Calculated properties

According to DFT-HSE06, a film with its surfaces parallel to the (10-10) planes of RuZn<sub>2</sub>Si (~10 Å thick, indexed on the ordered crystal's axes, outermost Ru replaced by Co) has a calculated electronic band gap of 0.00 eV. According to DFT-HSE06, Zr<sub>6</sub>In<sub>4</sub>AlGa (I4/mmm, tetragonal) has a calculated electronic band gap of 0.00 eV. At the HISS level, a film with its surfaces parallel to the (010) planes of LaRu<sub>2</sub>B<sub>2</sub> (approx. thickness 9 Å, Y instead of the outermost La) shows a calculated electronic band gap of 0.00 eV. At the HISS level, ScInAl<sub>2</sub>N<sub>4</sub> (C2/m, monoclinic) shows a calculated electronic band gap of 3.83 eV. At the DFT-HSE06 level, MgSc<sub>5</sub>Ir<sub>4</sub> (P4/mmm, tetragonal) shows a calculated electronic band gap of 0.00 eV. At the DFT-PBEsol level, Sc<sub>2</sub>Al<sub>3</sub>SiGe (Cm, monoclinic) shows a calculated electronic band gap of 0.00 eV. At the DFT-HSE06 level, a (11-20)-oriented surface of Y<sub>4</sub>CuZn<sub>2</sub>Ga (R-3m, rhombohedral) (4.9-Å-thick slab) shows a calculated electronic band gap of 0.00 eV. According to DFT-PBEsol, IrCoGa<sub>2</sub> (P4/mmm, tetragonal) has a calculated electronic band gap of 0.00 eV.